DFT results

According to ωB97X-D3(BJ), the product complex of the gas-phase silylation YCp3 + SiH4 → Y(SiH3)Cp2 + CpH (singlet) has an Y-C internuclear distance for the bond broken in going from reactants to products of 2.95 Å, an Y-C Mayer bond order (bond broken by the reaction) of 0.49, a H-Si internuclear distance for the bond broken in going from reactants to products of 3.19 Å, a H-Si Mayer bond order (bond broken by the reaction) of 0.00, an Y-Si internuclear distance for the bond formed in going from reactants to products of 2.84 Å and an Y-Si Mayer bond order (bond formed by the reaction) of 0.80.